crystal	system	theory	remark	intrinsic-atomic-orbital (IAO) charge of Hf (ground state) [e]
HfO2/nitrided SiO2 on Si(001)	Hf atom (bonded to 1 N at 2.05 Å and 6 O at 2.05 to 2.51 Å; 0.3 Å into the amorphous SiO2 from the SiO2/HfO2 interface nearest the channel's lower face) in a stack	HSE06	one small model of the interface	1.53